Simulation summary

- Pt3Te8 (R-3): r²SCAN+rVV10, harmonic r2SCAN+vdW rms vibrational amplitude of Te per Cartesian direction at 298 K 0.0934 Å
- Sc2SbTe (R-3m), element: Te: r²SCAN+rVV10, harmonic r2SCAN+vdW rms vibrational amplitude of Te per Cartesian direction at 298 K 0.09 Å